HSE06 run on NaCaMgFeSi₄O₁₂ (space group C2, no. 5) finished: calculated VBM–CBM gap = 4.29 eV
HSE06 run on BiInAl₂S₆ (space group C2/c, no. 15) finished: calculated VBM–CBM gap = 2.22 eV
HSE06 run on Tl2MgVF6 (space group Fm-3m) finished: calculated VBM–CBM gap = 2.77 eV
HSE06 run on ordered Cs₀.₅Na₀.₅BeF₃ (space group C2/c, no. 15) finished: calculated VBM–CBM gap = 9.08 eV